Calculated properties

CdZn<sub>2</sub>O<sub>3</sub> (space group I-4m2) was studied in DFT (r2SCAN), where its E<sub>f</sub> equals -1.5 eV per atom.

CsKPdSi<sub>2</sub> (space group P-6m2) was studied in DFT (LDA), where its bulk modulus K equals 23 GPa.

Within DFT (r2SCAN), SrLi<sub>4</sub>Ge<sub>3</sub> (space group P4/mmm) is found to have an E<sub>f</sub> of -0.4 eV per atom.

Within G0W0+BSE, B<sub>4</sub>BiAsSb<sub>2</sub> (space group Amm2) is found to have a median energy of optical excitations of 4.705 eV.